First-principles data

BrCaCl2Cs (space group No. 127) by optB88-vdW (remark: doubtful: it includes the strain energy of another functional's geometry) → mixing energy relative to CsCaCl3 and CsCaBr3 in the P4/mbm structure 0.166 meV atom⁻¹
Br2CaClCs (space group No. 65) by MACE-MPA-0+D3(BJ) (machine-learned potential) (remark: doubtful) → mixing energy relative to CsCaCl3 and CsCaBr3 in the P4/mbm structure 1.059 meV atom⁻¹